Simulation summary

According to HSE06-D3(BJ)//r2SCAN+rVV10, the reaction O-AlMe2* + AcOH → O-AlMe(OAc)* + CH4 (co-reactant's ligand exchange; following O-H* + AlMe3 → O-AlMe2* + CH4; the grafted Al is bonded to one O and one OH of the surface) on (101) face of α-cristobalite (SiO$_2$) bearing 4.9 single silanols (≡Si–OH) per square nanometre (1.63 nm² cell) (remark: r2SCAN+rVV10 missed its lab check on barriers) has an activation barrier (from the adsorbed state) of 0.38 eV, a transition-state energy (relative to the separated reactants) of -0.62 eV and a reverse barrier (from the adsorbed products) of 1.50 eV.